Computed values

According to DFT (r2SCAN), a (010) slab of BaSn2Zn in Cmcm (outermost layer a half-occupied layer of Ba, subsurface Sn) has a work function Φ of 2.6 eV.

At the DFT (r2SCAN) level, a (0001) slab of Ge3Hf5 in P63/mcm (outermost layer 2 Hf, subsurface Hf3Ge3) shows a work function Φ of 3.1 eV.